{"compound": "Gd2Co3Be", "space_group": "R-3m", "method": "DFT-r2SCAN", "ρ [g/cm³]": 8.84, "atomisation energy per atom [eV per atom]": 4.38, "DOS(EF) [per eV per atom]": 0.74}